First-principles data

Crystal  Space group  Method  Remark  Result
Y10Tl3Sb3  P-62m  r²SCAN+rVV10  -  elongation of the equilibrium shape 1; flatness of the equilibrium shape 1.17; share of the equilibrium shape on its main form of face 31 %; mean surface energy of the equilibrium shape 1.20 J/m²; formation energy of a 5 nm particle -0.565 eV per atom; sphericity of the equilibrium shape 0.96
Bi₅Ba₈S  I4̄, tetragonal  r²SCAN+rVV10  with most of the surface rearranged  elongation of the equilibrium shape 1; flatness of the equilibrium shape 1.02; share of the equilibrium shape on its main form of face 20 %; mean surface energy of the equilibrium shape 0.57 J/m²; formation energy of a 5 nm particle -1.157 eV per atom; sphericity of the equilibrium shape 0.97
AuCs₃Ge₄  Pmmn, orthorhombic  r²SCAN+rVV10  -  elongation of the equilibrium shape 1.588; flatness of the equilibrium shape 1.01; share of the equilibrium shape on its main form of face 40 %; mean surface energy of the equilibrium shape 0.36 J/m²; formation energy of a 5 nm particle -0.236 eV per atom; sphericity of the equilibrium shape 0.91
Hf2Cr2C3  C2/m  r²SCAN  -  elongation of the equilibrium shape 1.02; flatness of the equilibrium shape 1.1; mean surface energy of the equilibrium shape 1.947 J/m²; formation energy of a 5 nm particle -0.360 eV per atom
InY₃O₆  R3̄, rhombohedral  r²SCAN+rVV10  -  elongation of the equilibrium shape 1; flatness of the equilibrium shape 1.05; share of the equilibrium shape on its main form of face 33 %; mean surface energy of the equilibrium shape 1.53 J/m²; formation energy of a 5 nm particle -3.232 eV per atom; sphericity of the equilibrium shape 0.93
Au₂PdY  Pmmn, orthorhombic  r²SCAN  -  elongation of the equilibrium shape 1.02; flatness of the equilibrium shape 1.1; share of the equilibrium shape on its main form of face 30 %; mean surface energy of the equilibrium shape 1.17 J/m²; formation energy of a 5 nm particle -0.637 eV per atom; sphericity of the equilibrium shape 0.93
SnIn₂CdAs₄  I4̄2m, tetragonal  r²SCAN+rVV10  -  elongation of the equilibrium shape 1.01; flatness of the equilibrium shape 1; mean surface energy of the equilibrium shape 0.717 J/m²; formation energy of a 5 nm particle -0.110 eV per atom; sphericity of the equilibrium shape 0.94
Zr₃O₂  R3̄c, rhombohedral  r²SCAN+rVV10  -  elongation of the equilibrium shape 1.05; flatness of the equilibrium shape 1; mean surface energy of the equilibrium shape 1.97 J/m²; formation energy of a 5 nm particle -2.128 eV per atom; sphericity of the equilibrium shape 0.95
BaCu3O4  Cmmm  r²SCAN  -  elongation of the equilibrium shape 1.06; flatness of the equilibrium shape 1.63; share of the equilibrium shape on its main form of face 54 %; mean surface energy of the equilibrium shape 0.74 J/m²; formation energy of a 5 nm particle -1.212 eV per atom; sphericity of the equilibrium shape 0.88
MnYRbTe₃  Cmcm, orthorhombic  r²SCAN+rVV10  -  elongation of the equilibrium shape 1.074; flatness of the equilibrium shape 1.66; share of the equilibrium shape on its main form of face 35 %; mean surface energy of the equilibrium shape 0.42 J/m²; formation energy of a 5 nm particle -1.188 eV per atom; sphericity of the equilibrium shape 0.87
orthorhombic Ba₂SiO₄  Pnma, orthorhombic  r²SCAN  -  elongation of the equilibrium shape 1.02; flatness of the equilibrium shape 1.157; share of the equilibrium shape on its main form of face 24 %; mean surface energy of the equilibrium shape 0.79 J/m²; formation energy of a 5 nm particle -3.163 eV per atom; sphericity of the equilibrium shape 0.94
β′-MoO₃  P2₁/c, monoclinic  r²SCAN+U  -  elongation of the equilibrium shape 1.77; flatness of the equilibrium shape 1.04; share of the equilibrium shape on its main form of face 40 %; mean surface energy of the equilibrium shape 0.35 J/m²; formation energy of a 5 nm particle -1.856 eV per atom
AuY₂  Pnma, orthorhombic  r²SCAN  -  elongation of the equilibrium shape 1; flatness of the equilibrium shape 1.002; share of the equilibrium shape on its main form of face 24 %; mean surface energy of the equilibrium shape 1.20 J/m²; formation energy of a 5 nm particle -0.463 eV per atom; sphericity of the equilibrium shape 0.97
PdSe  P4₂/m, tetragonal  r²SCAN  -  elongation of the equilibrium shape 1.07; flatness of the equilibrium shape 1; share of the equilibrium shape on its main form of face 24 %; mean surface energy of the equilibrium shape 0.76 J/m²; formation energy of a 5 nm particle -0.272 eV per atom; sphericity of the equilibrium shape 0.97
YIrO5  C2/c  r²SCAN  -  elongation of the equilibrium shape 1.45; flatness of the equilibrium shape 1.225; share of the equilibrium shape on its main form of face 48 %; mean surface energy of the equilibrium shape 0.63 J/m²; formation energy of a 5 nm particle -1.605 eV per atom; sphericity of the equilibrium shape 0.83
Sr2IrO5  Pnma  r²SCAN+rVV10  -  elongation of the equilibrium shape 1.36; flatness of the equilibrium shape 1.01; share of the equilibrium shape on its main form of face 36 %; mean surface energy of the equilibrium shape 0.998 J/m²; formation energy of a 5 nm particle -2.014 eV per atom; sphericity of the equilibrium shape 0.92